Formula & Space group & Case & Functional & Remark & Result \\
\hline
a-InGaZnO₄ cooled at a rate of 270 × 10¹² K/s & - & O atom (bonded to 2 In and 1 Zn; 2.90 Å from the defect) (the higher in coupling of 2 such) at an O vacancy (charge 0; the missing O was bonded to 1 In, 2 Ga and 1 Zn; nearest metals In at 1.2 Å, Ga at 1.7 Å, Ga at 2.3 Å, Zn at 2.6 Å and In at 3.6 Å) & r²SCAN & such values missed their lab check; a learned potential made the glass & ¹⁷O quadrupole coupling constant (C_Q) 6.17 MHz; asymmetry parameter η of the electric field gradient tensor 0.60 \\
single GeSe sheet adopting the SnS crystal structure & - & at +2% strain along the armchair axis with the other axis held, relaxed from a polar start & HSE06 on r2SCAN+rVV10 geometries & not checked against measurements & in-plane component of the 2D polarization 497 pC/m; Z_eff per metal atom over its polar displacement 4.4 e \\
a-Si₃N₄ with 4.3 NH₂/nm² and 4.3 NH/nm² & - & etch step (*N)2(*NH)Si(NH2) + HF(g) → (*N)2SiF(NH2)···*NH2 (HF adding across the Si-N back bond (to *NH), with a neighbouring group of the surface as the proton's relay), at the Si that starts bonded to N at 1.71, N at 1.71, N at 1.81 and N at 1.85 Å, 1.16 nm² cell & RPBE//r2SCAN+rVV10 & r2SCAN+rVV10 missed its lab check on barriers; a higher saddle may lie on the way; its edge-sharing tetrahedra may be unusually reactive; one patch of a glass that a learned potential made; one site of one small amorphous model; the saddle covers only a later part of the step; the surface is metastable, as it has a lower form & forward barrier from the starting geometry of the path 1.60 eV; barrier height relative to the separated reactants 1.06 eV \\
bare Ir(111) vs. a-SiO₂ (4.1 OH/nm²) & - & initial uptake of HfCl4 with no inhibitor, precursor at 10 Pa & transition-state theory on optB88-vdW//r2SCAN+rVV10 (no better than guessing on published processes) & r2SCAN+rVV10 missed its lab check on sticking probabilities; first steps on ideal surfaces, not a film's selectivity; one patch of a glass that a learned potential made; the limits are for a further step that takes 1 s or no time; the slab has a lower form; this approach missed its lab check on selectivity; uptake on Ir(111) may be too high & log10 uptake-rate ratio, Ir(111) over SiO₂, at 250 °C (lower bound) -4.6; log10 uptake-rate ratio, Ir(111) over SiO₂, at 350 °C (lower bound) -6.4; upper end of the range of log10(rate on Ir(111) / rate on SiO₂) for uptake at 250 °C 0.0; upper end of the range of log10(rate on Ir(111) / rate on SiO₂) for uptake at 350 °C 0.1 \\
bare Cu(111) slab & - & reaction CH3S* + H2 → MeSH + H* at a full inhibitor layer of methanethiol (bound by MeSH → CH3S* + ½ H2; 6.1 per nm²), 1.48 nm² cell & RPBE//r2SCAN+rVV10 & r2SCAN+rVV10 missed its lab check on layers' densities and losses & adsorbed-product state energy with respect to the isolated reactants 0.65 eV; ΔE, separated reactants → separated products 0.20 eV; reaction energy between isolated reactants and isolated products, surface annealed -0.03 eV; energy required to desorb the gaseous product -0.45 eV \\
the reaction AlHF2* → AlHF* + F* on Al/Ni-terminated NiAl(110) & - & - & rev-vdW-DF2 & this method missed its lab check & energy barrier for the surface reaction from the adsorbed initial state 0.91 eV; transition-state energy referenced to the vapour-phase reactant -0.99 eV \\
alpha-quartz germanium dioxide & - & point defect Sn_Ge, with the pure elements as reservoirs & rev-vdW-DF2 with HSE06 band edges & not checked against measurements & formation energy ΔEf with the Fermi level at the center of the bandgap 0.79 eV; favored charge state for the Fermi level at the gap center 0.00 e \\
GaP & F-43m & perfect 60° dislocation, Burgers vector 1/2⟨110⟩, line along ⟨110⟩, glide plane (111), core structure: glide set, with a 5/7 ring and a single period, dipole array with cores 19 Å apart & r²SCAN & not checked against measurements & θ_min at the Ga core 93 °; widest bond angle at the gallium core 143 °; lower bound of the signed atomic volume change (Voronoi, vs. bulk) at the gallium core -6.7 %; max[(V_Voronoi − V_bulk)/V_bulk] over atoms at the Ga core 18.7 % \\
C₅H₈NO₂⁻(aq) & - & singlet; ligand, in any protonation state: L-prolinate & ωB97M-V/SMD//B3LYP-D4 with 12 explicit outer waters & - & mean net charge of the outer water shell from IAO population analysis -0.46 e \\
process e⁻ + Al(SiCl₃)Cl₂ → AlCl₂⁻ + SiCl₃ (DEA, gas phase) & - & - & B2GP-PLYP-D3(BJ)//ωB97X-D3(BJ) & not checked against measurements & thermochemical onset at 0 K 0.74 eV \\
Al substituting for Hf paired with an O vacancy at the 180° domain wall on (100) in polar orthorhombic (Pca2₁) HfO₂ & - & with the tetragonal pattern reversed and the polar layers in register, charge +1, defect at (0, 0, 0) and (-0.25, -0.25, 0.25) of the non-polar parent's cell, 3-fold O site, one defect per 51 Å² of wall & HSE06 on r2SCAN+rVV10 geometries & not checked against measurements; the wall slides freely from some places; uncorrected for its images' field, which can attract the wall & E_bind (defect–wall, positive when attractive) 0.685 eV \\
gas-phase reaction GeH3(tBu) → GeH3 + tBu & - & - & PBE0-D3(BJ) & - & enthalpy of bond dissociation at 298 K 273.7 kJ/mol; ΔS(298 K, 1 bar) for the reaction 189 J/(mol K) \\
SiC (polytype 3C, space group F-43m, dopant Ge, Si-site dopant occupancy 6.25%, concentration 3.0×10²¹ cm⁻³) & - & periodic array of neutral dopants, at the undoped r2SCAN lattice, no spin-orbit coupling & r²SCAN & not checked against measurements & free-carrier-to-dopant ratio n_free/N_dop (carriers in host bands) 0.00 \\
oxidation reaction between aqueous ethaneperoxoic acid and the germanium-silicon bond of Ge(OSiH₃)₂(SiH₃)-SiH₃ (cluster representation of SiGe with its native oxide on top) & - & 3 further explicit waters, etchant at 1 mol/L, multistep oxidation & LC-ωPBE-D3(BJ)/SMD//B3LYP-D4 & this method missed its lab check & ΔGPC relative to isolated reactants (T = 25 °C) -438.2 kJ/mol \\
monoclinic (P21/c) HfO2 with Mg on 9.38% of the cation sites and compensating vacancies on 4.69% of the O sites & - & stress-free, one quasi-random Hf29Mg3O61 cell & PBEsol & not checked against measurements & energy difference from the polar Pca2_1 phase, E − E(Pca2_1) -50.9 meV per formula unit \\
hexagonal Zr₅Sn₃P & P6₃/mcm, hexagonal & r2SCAN structure & r²SCAN & - & a-axis ρ₀λ figure of merit in the constant-mean-free-path approximation 31.9 ×10⁻¹⁶ Ω m²; resistivity–mean free path product for transport along c, constant-λ approximation 17.2 ×10⁻¹⁶ Ω m²; ρλ (constant λ, from direction-averaged σ) 24.8 ×10⁻¹⁶ Ω m² \\
single N-for-Co substitution 4.3 Å under the mixed Co–Si termination of CoSi(100) & - & N relaxes off the site & r2SCAN+rVV10 on rescaled rev-vdW-DF2 geometries & the same calculation in rev-vdW-DF2 missed its lab check on pure metals; the slab may have a lower magnetic state; the clean slab may be magnetic & substitution energy ΔE_sub (N source: NH₃ gas minus 3/2 H₂, Co sink: bulk ferromagnetic Co) 4.10 eV \\
wurtzite GaN & P63mc & N on Ga's site, charge -1, spin 1/2, about Cs symmetry, nucleus: Ga with 4 N at 1.92 to 1.99 Å, 2.75 Å from the atom with the most spin, mean of 2 alike & HSE06 & the isotropic part lacks core polarization & Fermi contact term for ⁶⁹Ga 176 MHz; anisotropic part (A∥ − a_iso)/2 of the ⁶⁹Ga hyperfine interaction 10.1 MHz \\
Ti impurity at the Σ9 (221)[11̄0] symmetric tilt grain boundary in body-centered cubic Mo & - & one solute atom per 0.89 nm² & r²SCAN & this method missed its lab check & ΔE_seg for the most stable segregation site, bulk Mo substitutional reference (negative = attractive) -0.29 eV \\
conversion of Si₃H₈* + Cl* into SiH₃SiH₂SiH₂* + HCl* on the Si-terminated IrSi(011) slab (bulk cell with b < a < c) & - & - & harmonic transition-state theory on r2SCAN+rVV10//rev-vdW-DF2 & the same calculation in rev-vdW-DF2 missed its lab check on barriers; only an estimate, as no saddle converged; further bonds break past the saddle & lg(kf/s⁻¹) at 200 °C, site-normalised, unit coverages 10.6; lg(kf/s⁻¹) at 300 °C, site-normalised, unit coverages 10.8; lg(kf/s⁻¹) at 400 °C, site-normalised, unit coverages 11.0 \\
methylated amorphous SiO2 (a model of SiOCH), with 2.8 Si-CH3 and 1.4 OH per nm² & - & reaction O-H* + Ru(PhEt)(Et-chd) → O-Ru(PhEt)(Et-chd·H)* (Ru(PhEt)(Et-chd) = (1-ethyl-1,4-cyclohexadiene)(ethylbenzene)ruthenium) at a full inhibitor layer of (dimethylamino)trimethylsilane (bound by SiMe3(NMe2) + H* → SiC3H9* + C2H7N; 0.7 per nm²), 1.45 nm² cell & r2SCAN+rVV10 & a spectator ligand has slipped on or left its metal; one patch of a glass that a learned potential made; the slab may have a lower form & Bader net atomic charge of the reacting O at the saddle point -1.48 e; Bader net atomic charge of the reacting H at the saddle point 0.28 e; Bader net atomic charge of the reacting Ru at the saddle point 0.75 e; Bader net atomic charge of the reacting C at the saddle point -0.19 e \\
the reaction AlH3(N(CH3)3)* → AlH3* + N(CH3)3* on Al-terminated RuAl(100) & - & - & rev-vdW-DF2 & this method missed its lab check & energy barrier for the surface reaction from the adsorbed initial state 0.75 eV; transition-state energy referenced to the vapour-phase reactant -1.35 eV \\
hydroxylated (1̄11) surface of monoclinic ZrO₂, with 4.5 bridging OH groups per nm² & - & reaction O-H* + Hf(NMe2)4 → O-Hf(NMe2)3* + HNMe2 (Hf(NMe2)4 = tetrakis(dimethylamido)hafnium) at a full inhibitor layer of bis(dimethylamino)dimethylsilane (bound by SiMe2(NMe2)2 + H* → SiC4H12N* + C2H7N; 2.3 per nm²), less one molecule per cell,, 1.33 nm² cell, gas at 10 Pa & transition-state theory on ωB97M-V//r2SCAN+rVV10 & not checked against measurements; with estimated vibrations & base-10 logarithm of the per-site net rate in s⁻¹ at 150 °C, assuming no competing reactions 4.1; base-10 logarithm of the per-site net rate in s⁻¹ at 250 °C, assuming no competing reactions 4.1; base-10 logarithm of the per-site net rate in s⁻¹ at 350 °C, assuming no competing reactions 4.0 \\
SiBCN glass (H atomic fraction 8%, model stoichiometry Si₂₈B₂₄N₅₄C₈H₁₀) & - & one H2 molecule & transition-state theory on PBE0-D3(BJ) on r2SCAN+rVV10 geometries & not checked against measurements; the glass is a bond-switching model; for the intact gas, which may also react with the glass; uncertain by an order of magnitude or more; a real film may be far more permeable & log10 of the permeation coefficient in mol/(m·s·Pa) (low-pressure limit, 25 °C, median of 5 cells) -19.3; log10 of the permeation coefficient in mol/(m·s·Pa) (low-pressure limit, 200 °C, median of 5 cells) -17.0; log10 of the permeation coefficient in mol/(m·s·Pa) (low-pressure limit, 400 °C, median of 5 cells) -15.8 \\